We ran MVS on fluorite-type AuIn2 and found that its electronic DOS in a window of about ±0.4 eV centered on the Fermi energy is 0.319 states/eV per atom. When MnHgSe2 (space group P63/mmc) is calculated with DFT (PBEsol), the electronic DOS in a window of about ±0.4 eV centered on the Fermi energy is 0.436 states/eV per atom, the spin polarization near the Fermi level is -27.64 % and the highest spin magnetic moment among all atomic sites is 2.652 Bohr magnetons. When a Pt dopant on a Fe site (PtFe) in D019 Fe3Ga (doped with 16.7% platinum) is calculated with AM05+SOC, the electronic DOS in a window of about ±0.4 eV centered on the Fermi energy is 0.725 states/eV per atom, the total magnetization of the cell is 11.79 Bohr magnetons, the highest spin magnetic moment among all atomic sites is 2.412 Bohr magnetons and the highest atom-resolved orbital moment mL in absolute value is 0.076 Bohr magnetons. When hexagonal Au6InSb (space group P-6m2) is calculated with hybrid DFT (HSE06), the electronic DOS in a window of about ±0.4 eV centered on the Fermi energy is 0.273 states/eV per atom. We ran hybrid DFT (HSE06) on a neutral missing Ba atom (VBa) in orthorhombic BaMg4Pd (space group Pmma) (24-atom simulation cell) and found that its electronic DOS in a window of about ±0.4 eV centered on the Fermi energy is 0.492 states/eV per atom. When trigonal Mg3IrCu2 (space group P-3m1) is calculated with DFT (LDA), the electronic DOS in a window of about ±0.4 eV centered on the Fermi energy is 0.339 states/eV per atom. When a neutral P vacancy (site 1 of 3) in W2P3 (space group C2/m) (30-atom cell) is calculated with DFT (PBEsol), the electronic DOS in a window of about ±0.4 eV centered on the Fermi energy is 0.416 states/eV per atom. When a neutral interstitial N atom (N_i) in rhombohedral Y8GeAs3Te3 (space group R-3m) (30-atom simulation cell) is calculated with r2SCAN+SOC, the electronic DOS in a window of about ±0.4 eV centered on the Fermi energy is 0.331 states/eV per atom. We ran DFT (PBEsol) on a N dopant on an O site (N_O) (3-fold site) in rhombohedral BaV3O8 (space group R-3) (1-in-24 replacement) and found that its electronic DOS in a window of about ±0.4 eV centered on the Fermi energy is 0.286 states/eV per atom, its spin polarization near the Fermi level is 68.40 %, its total magnetization of the cell is 2 Bohr magnetons and its highest spin magnetic moment among all atomic sites is 0.683 Bohr magnetons. When an In dopant on a Zn site (InZn) (4-fold site) in tetragonal Ba2MgZn3Si4 (space group P-4m2) (1-in-12 replacement) is calculated with DFT (PBEsol), the electronic DOS in a window of about ±0.4 eV centered on the Fermi energy is 0.235 states/eV per atom. We ran DFT (PBEsol) on a neutral Pt vacancy (10-fold site) in MoPt2Ge3 (space group Pmc21) (24-atom cell) and found that its electronic DOS in a window of about ±0.4 eV centered on the Fermi energy is 0.303 states/eV per atom. When an Y dopant on a Gd site (YGd) in hexagonal GdPdCd (space group P-62m) (doped with 11.1% yttrium) is calculated with DFT (r2SCAN), the electronic DOS in a window of about ±0.4 eV centered on the Fermi energy is 0.640 states/eV per atom, the spin polarization near the Fermi level is 9.96 %, the total magnetization of the cell is 60.25 Bohr magnetons and the highest spin magnetic moment among all atomic sites is 7.225 Bohr magnetons. We ran DFT (r2SCAN) on neutral Zr on the Ge site (ZrGe) (9-fold site) in hexagonal ZrRh6Ge4 (space group P-6m2) (33-atom simulation cell) and found that its electronic DOS in a window of about ±0.4 eV centered on the Fermi energy is 0.451 states/eV per atom. We ran hybrid DFT (HSE06) on CaIn6Ga (space group P4/mmm) and found that its electronic DOS in a window of about ±0.4 eV centered on the Fermi energy is 0.384 states/eV per atom. When a Zr dopant on a Hf site (ZrHf) (site 1 of 2) in tetragonal Hf3FePt12 (space group P4/mmm) (1-in-6 replacement) is calculated with DFT (r2SCAN), the electronic DOS in a window of about ±0.4 eV centered on the Fermi energy is 0.388 states/eV per atom, the spin polarization near the Fermi level is -24.64 %, the total magnetization of the cell is 10.25 Bohr magnetons and the highest spin magnetic moment among all atomic sites is 3.707 Bohr magnetons. We ran r2SCAN+SOC on a Ge dopant on a Ti site (GeTi) in cubic Ti3AlC (space group Pm-3m) (1-in-24 replacement) and found that its electronic DOS in a window of about ±0.4 eV centered on the Fermi energy is 0.660 states/eV per atom. We ran hybrid DFT (HSE06) on a Zn dopant on an Al site (Zn_Al) in tetragonal V2Rh9Al (space group P4/mmm) (1-in-4 replacement) and found that its electronic DOS in a window of about ±0.4 eV centered on the Fermi energy is 0.512 states/eV per atom. We ran hybrid DFT (HSE06) on a neutral missing O atom (VO) (next to 1 Bi) in rhombohedral Gd6BiO12 (space group R-3) (38-atom simulation cell) and found that its electronic DOS in a window of about ±0.4 eV centered on the Fermi energy is 0.000 states/eV per atom, its total magnetization of the cell is 84 Bohr magnetons and its highest spin magnetic moment among all atomic sites is 6.929 Bohr magnetons. We ran DFT (r2SCAN) on a Mn dopant on an Ir site (MnIr) in rhombohedral Ca2IrRh3 (space group R-3m) (1-in-4 replacement) and found that its electronic DOS in a window of about ±0.4 eV centered on the Fermi energy is 0.813 states/eV per atom, its spin polarization near the Fermi level is -4.02 %, its total magnetization of the cell is 5.423 Bohr magnetons and its highest spin magnetic moment among all atomic sites is 3.936 Bohr magnetons. When Y substituting for Hf (site 2 of 2) in Hf4GaGeC2 (space group P-6m2) (1 in 16) is calculated with DFT (PBEsol), the electronic DOS in a window of about ±0.4 eV centered on the Fermi energy is 0.316 states/eV per atom. We ran hybrid DFT (HSE06) on a neutral missing Zn atom (VZn) (next to 3 Pd, 4 Pt and 1 Zn) in trigonal Pt3Pd2Zn4 (space group P-3m1) (36-atom simulation cell) and found that its electronic DOS in a window of about ±0.4 eV centered on the Fermi energy is 0.260 states/eV per atom. We ran DFT (PBEsol) on neutral Te on the Ge site (TeGe) in rhombohedral Y8Ge3SbTe4 (space group R-3m) (32-atom simulation cell) and found that its electronic DOS in a window of about ±0.4 eV centered on the Fermi energy is 0.276 states/eV per atom. When a P dopant on a Se site (PSe) (site 2 of 3) in a sheet of NiTa2Se6 (1-in-18 replacement) is calculated with r2SCAN+SOC, the electronic DOS in a window of about ±0.4 eV centered on the Fermi energy is 0.229 states/eV per atom. When a neutral Co-on-Ru antisite (site 3 of 4) in Ru6CoCuAl8 (space group P4/mmm) (32-atom cell) is calculated with DFT (LDA), the electronic DOS in a window of about ±0.4 eV centered on the Fermi energy is 0.582 states/eV per atom. We ran r2SCAN+SOC on monoclinic Ta2WMo2Si3 (space group C2/c) and found that its electronic DOS in a window of about ±0.4 eV centered on the Fermi energy is 0.464 states/eV per atom. We ran DFT (LDA) on a Li dopant on a Ga site (LiGa) (site 1 of 2) in tetragonal MgGa3 (space group I4/mmm) (doped with 16.7% lithium) and found that its electronic DOS in a window of about ±0.4 eV centered on the Fermi energy is 0.345 states/eV per atom. When Ag substituting for Ni (next to 4 Fe, 4 Ni and 4 Zn) in FeNi4Zn3 (space group P4/mmm) (12.5% Ag) is calculated with DFT (r2SCAN), the electronic DOS in a window of about ±0.4 eV centered on the Fermi energy is 0.477 states/eV per atom, the spin polarization near the Fermi level is -33.46 %, the total magnetization of the cell is 7.32 Bohr magnetons and the highest spin magnetic moment among all atomic sites is 3.119 Bohr magnetons. When a neutral Ir vacancy (site 2 of 2) in Ti6Ir7Al16 (space group Fm-3m) (29-atom cell) is calculated with DFT (r2SCAN), the electronic DOS in a window of about ±0.4 eV centered on the Fermi energy is 0.481 states/eV per atom. When a neutral missing Sn atom (VSn) in orthorhombic Pt5Sn (space group Cmmm) (36-atom simulation cell) is calculated with DFT (PBEsol), the electronic DOS in a window of about ±0.4 eV centered on the Fermi energy is 0.857 states/eV per atom. We ran DFT (PBEsol) on a neutral Au vacancy (next to 1 Au, 4 Cu, 4 Sb and 1 Sn) in Au2Cu2SnSb (space group I4mm) (30-atom cell) and found that its electronic DOS in a window of about ±0.4 eV centered on the Fermi energy is 0.347 states/eV per atom. When an In dopant on a Sn site (InSn) (6-fold site) in rhombohedral CaSn2 (space group R-3m) (1-in-16 replacement) is calculated with MGGAC, the electronic DOS in a window of about ±0.4 eV centered on the Fermi energy is 0.107 states/eV per atom. When infinite-layer SrCuO2 (space group P4/mmm) is calculated with v2-sregTM, the electronic DOS in a window of about ±0.4 eV centered on the Fermi energy is 0.188 states/eV per atom.